We ran DFT-r2SCAN on cubic SnTe and found that its aggregate compressional wave velocity V_P is 3.655 km/s, its transverse elastic wave velocity in the polycrystal is 2.161 km/s and its elastic Debye temperature θ_D is 224.0 K. Experimentally, it has a longitudinal speed of sound of 3005 m/s, or 3.005 km/s, a transverse speed of sound of 1750 m/s (ultrasonic pulse echo) and a Debye temperature of 140 K (cubic).

We ran MACE-MPA-0 (machine-learned potential) on TiNbCo₄ (F4̄3m) and found that its aggregate compressional wave velocity V_P is 5.960 km/s, its transverse elastic wave velocity in the polycrystal is 2.854 km/s and its elastic Debye temperature θ_D is 409.9 K.

When SrGa3 (Pm-3m) is calculated with DFT-PBEsol, the aggregate compressional wave velocity V_P is 3.960 km/s, the transverse elastic wave velocity in the polycrystal is 2.402 km/s and the elastic Debye temperature θ_D is 283.2 K.

We ran PET-OMat-S (machine-learned potential) on L12 NbCo₃ (at p = 7.5 GPa) and found that its aggregate compressional wave velocity V_P is 6.555 km/s, its transverse elastic wave velocity in the polycrystal is 3.614 km/s and its elastic Debye temperature θ_D is 528.1 K.

When Pd₃Ru (Pm3̄m) is calculated with DFT-PBE, the aggregate compressional wave velocity V_P is 5.173 km/s, the transverse elastic wave velocity in the polycrystal is 2.686 km/s and the elastic Debye temperature θ_D is 363.9 K.

We ran PET-OMat-S (machine-learned potential) on Hf₄CN₃ (Pm3̄m) (at p = 7.5 GPa) and found that its aggregate compressional wave velocity V_P is 6.035 km/s, its transverse elastic wave velocity in the polycrystal is 3.485 km/s and its elastic Debye temperature θ_D is 509.6 K.

We ran DFT (LDA) on MnTe (P6₃/mmc) and found that its aggregate compressional wave velocity V_P is 3.618 km/s, its transverse elastic wave velocity in the polycrystal is 2.076 km/s and its elastic Debye temperature θ_D is 246.8 K. Experiment gives MnTe (hexagonal, P63/mmc) a longitudinal speed of sound of 3.32 km/s (306 K, in 40 kOe magnetic field), a transverse speed of sound of 1.73 km/s (321 K, in 40 kOe magnetic field) and a Debye temperature of 160 K.

We ran PET-OMat-S (machine-learned potential) on VO₂ (Fm3̄m) and found that its aggregate compressional wave velocity V_P is 9.395 km/s, its transverse elastic wave velocity in the polycrystal is 5.149 km/s and its elastic Debye temperature θ_D is 814.2 K. When VO2.00 (alloy) is measured, the Debye temperature is 700 K (powder, calorimetric, from heat capacity at 150 K, semiconducting phase).